At the hybrid DFT (HSE06) level, BaBiCoO$_{4}$ [#2] shows a calculated VBM–CBM gap of 3.62 eV.
At the r2SCAN+U+rVV10 level, Fe2SnI8 [C2/m] shows a cell volume per atom of 40.9 Å3/atom.
In the lab, Bi12TiO20 (I23) shows an optical gap of 2.9 eV (sillenite, approximate absorption edge). According to GW (G0W0 from r2SCAN), sillenite Bi$_{12}$TiO$_{20}$ has a calculated VBM–CBM gap of 3.72 eV.
According to r2SCAN+U, NiVO$_{3}$ [#2] has a bulk/shear modulus ratio of 2.16, a longitudinal sound velocity v$_{L}$ of 7.75 km/s, a transverse speed of sound of 4.15 km/s, an average sound speed v$_{avg}$ of 4.64 km/s, a θ$_{Debye}$ of 644 K and a minimum phonon thermal conductivity of 1.9 W/m-K.
According to r2SCAN+rVV10, C$_{15}$H$_{16}$N$_{2}$S [#2] has an average Bader charge of C of 0.08 e, an average Bader charge of H of 0.10 e, an average Bader charge of N of -1.32 e and an average Bader charge of S of -0.08 e.
According to DFT (r2SCAN), dirubidium tungstate [#12] has an elastic stiffness constant C$_{46}$ of 1.1 GPa.
According to r2SCAN+U, Sr$_{2}$CrAmO$_{6}$ [#14] has a net magnetization of 0.62 T.
According to DFT (r2SCAN), YPd5S [P4/mmm] has an absorption cross section per unit volume of a small sphere in water from 400 to 700 nm of 16 μm²/μm³ and an absorption cross section per unit volume of a small sphere in water from 700 to 1350 nm of 4.3 μm²/μm³.
According to DFT (r2SCAN), Y$_{2}$CoPt$_{3}$Si$_{4}$ [#115] has an intraband plasma frequency of 3.12 eV, an rms band velocity at the Fermi level of 4.16 ×10⁵ m/s, a ρ$_{0λ}$ product of 23.2 ×10⁻¹⁶ Ω m², a min. plasma freq. of 2.66 eV, an ω$_{p}$,max of 3.32 eV and a product of bulk resistivity and mean free path (ρ$_{0λ}$) along the optimal axis of 21.1 ×10⁻¹⁶ Ω m².
According to DFT (r2SCAN), Zr$_{2}$Rh$_{3}$Ir$_{3}$ [#47] has a density of states at the Fermi level with spin-orbit coupling of 0.69 per eV per atom and a binding energy per atom relative to free atoms (SOC included) of 6.53 eV atom⁻¹.
According to DFT (r2SCAN), Na$_{3}$Ga(SO$_{4}$)$_{3}$ [#148] has an electron occupation of the 4s subshell per gallium atom of 0.5, a band center ε_4s − E$_{VBM}$ of occupied Ga states of -8.27 eV, an electron occupation of the 4p subshell per gallium atom of 0.9, a band center ε_4p − E$_{VBM}$ of occupied Ga states of -6.43 eV, an electron occupation of the 3p subshell per sulfur atom of 1.2 and a band center ε_3p − E$_{VBM}$ of occupied S states of -5.93 eV.
According to DFT (r2SCAN), TiNb$_{2}$Ga [#123] has an electron occupation of the 4p subshell per gallium atom of 2.5 and an occupied Ga 4p band center relative to the Fermi level of -2.60 eV.
At the DFT (r2SCAN) level, CsSeO$_{2}$F [#11] shows a r2SCAN E$_{g}$ w/o SOC of 3.88 eV.
At the r2SCAN+rVV10 level, the 121Sb Mössbauer spectrum of TlMgSbI6 [P312] shows a Sb Mössbauer shift δ (w.r.t. InSb) of -8.51 mm/s, an antimony nuclear quadrupole coupling e²Qq of 0.14 mm/s, an electric field gradient (EFG) V$_{zz}$ at antimony nuclei of -0.32 ×10²¹ V/m² and a (V$_{xx}$ − V$_{yy}$)/V$_{zz}$ at the Sb site of 0.00.
At the DFT (r2SCAN) level, Ca$_{3}$IrAg$_{2}$ [#65] shows a real part of the dielectric constant at a wavelength of 633 nm of -10 and an imaginary part of the relative permittivity at 633 nm of 11.
According to r2SCAN shifted to the HSE06 gap with spin–orbit coupling, Na2NpN3 [C2/m] has a refractive index at 589 nm at 11° to the c axis of 2.35, a 589 nm refractive index along an indicatrix axis inclined at 11° to a of 2.97 and a n$_{b}$(589 nm) of 3.31.